## Mg3ZnS4 (space group R-3m)
PET-OMAD-S (machine-learned potential) results
cell volume per atom: 17.0 A^3/atom

## HfLa$_2$SrO$_6$ (space group R3)
r²SCAN results
static dielectric constant ε$_0$: 18.7

## Pb$_2$Cs$_2$I$_3$Cl$_2$Br (space group Amm2)
AM05 results
E$_{form}$: -1.25 eV/atom

## ordered HgSe$_{0.5}$Te$_{0.5}$ (space group R3m)
PET-MAD-S 1.6 (machine-learned potential) results
lowest zone-centre optic mode frequency (negative when imaginary): 13.62 cm-1